- ordered Cd₀.₅Hg₀.₅S [P3m1]: GGA-PBE average volume per atom 26.5 Å^3/atom